{"compound": "hexagonal La2O3", "space_group": "P-3m1", "system": "Cr on La's site, charge -1, spin 2, about C1 symmetry, nucleus: La with 7 O at 2.34 to 2.96 Å, 3.98 Å from the atom with the most spin", "method": "PBEsol on HSE06 geometries", "remark": "hardly checked against measurements for such a metal; the isotropic part lacks core polarization", "A_iso(¹³⁹La) [MHz]": 3.46, "anisotropic ¹³⁹La hyperfine coupling constant b (A∥ = a + 2b) [MHz]": 0.23}